{"formula": "interstitial O at the 52.2° Σ75 asymmetric GB in bcc Mo with (3 -4 0)/(2 -11 10) planes", "case": "stability rank 42 (of 142 sites, from the most stable down) by ML interatomic potential, 0.67 solute atoms per nm² of area", "xc": "r2SCAN meta-GGA", "remark": "not checked against measurements", "solute segregation energy with respect to the most stable solute site in bulk Mo (negative for attraction) [eV]": -1.79}